Computed values

tetragonal Pt3CeB (P4mm)
functional: r2SCAN meta-GGA
per-atom electron population of the occupied B(2p) states: 2.5
DOS-weighted average of E − EF over occupied B 2p states: -4.77 eV